rVV10 gives PtZrS4 (Cm) a volume per atom of 20.6 Å³ per atom.
r2SCAN gives Fe2Ga3 (P-3m1) a volume per atom of 14.8 Å³ per atom.